Calculated properties

We ran r²SCAN with spin–orbit coupling + Boltzmann transport with a constant relaxation time on CsCl-type CaTl (space group Pm-3m) (DFT-r2SCAN optimised crystal structure) (remark: the same calculation in r2SCAN missed its lab check on Hall coefficients for a constant mean free path) and found that its low-field ordinary Hall constant at 295 K (positive if hole-like) is -0.145 ×10⁻¹⁰ m³/C.